First-principles data

crystal	space group	case	functional	remark	result
BaKI₃	#63	-	DFT-r2SCAN	-	mh* (harmonic average over directions) 1.291 m_e; max. Γ phonon freq. (computed cell) 112.5 cm^-1
Ac₄AsPH₄Br₂	#12	-	DFT-r2SCAN	doubtful	mh* (harmonic average over directions) 0.456 m_e
ScGaCu2O4	P-3m1	1 + 1 superlattice	DFT-PBEsol	doubtful	mh* (harmonic average over directions) 1.372 m_e
Ag₂SrSe₂	#139	-	DFT-r2SCAN	-	mh* (harmonic average over directions) 0.816 m_e; median of the energy distribution of optical transitions 4.432 eV
Mg₂CuAs₂O₈	#2	-	DFT-PBEsol	doubtful	mh* (harmonic average over directions) 3.678 m_e
In₄ScN₅	#87	-	TASK	-	mh* (harmonic average over directions) 0.540 m_e
Y₄Ge₂BrCl₃	#8	-	r2SCAN+D3(BJ)	doubtful: the gap is so narrow that the bands may be inverted	mh* (harmonic average over directions) 0.561 m_e
Rb2Ag2TiSe4	C222	-	DFT-PBEsol	-	mh* (harmonic average over directions) 0.690 m_e; arithmetic mean of the Voigt and Reuss shear moduli 13.16 GPa; modulus of elasticity (Hill average) 33.69 GPa; Hill-averaged Poisson ratio 0.280; longitudinal wave velocity of the polycrystalline aggregate 2.941 km s⁻¹; aggregate shear-wave velocity VS 1.625 km s⁻¹
Al₂CuAgS₄	#82	-	DFT-PBEsol	-	mh* (harmonic average over directions) 0.746 m_e; arithmetic mean of the Voigt and Reuss shear moduli 28.01 GPa; modulus of elasticity (Hill average) 75.51 GPa; elastic modulus C11 106.3 GPa; elastic modulus C12 69.90 GPa
ZnMgSi₂Sb₄	#82	-	DFT-HSE06	-	mh* (harmonic average over directions) 0.163 m_e
Al4TeSeS2Br4	P1	-	SCAN+rVV10	-	mh* (harmonic average over directions) 1.253 m_e; mixing energy relative to Al₂SeSBr₂ and Al₂TeSBr₂ in the P1̄ structure 4.928 meV per atom
ScAgSO₅	#15	-	DFT-r2SCAN	-	mh* (harmonic average over directions) 3.054 m_e
MgCdZnS3	P1	-	AM05	-	mh* (harmonic average over directions) 0.460 m_e
Li2MgSiSe4	I-4	-	DFT (LDA)	doubtful	mh* (harmonic average over directions) 1.020 m_e
Al₄In₂AsPSb₄	#8	-	MS0	doubtful: the gap is so narrow that the bands may be inverted	mh* (harmonic average over directions) 0.145 m_e
BaSeS	Cmcm	-	rev-vdW-DF2	-	mh* (harmonic average over directions) 0.576 m_e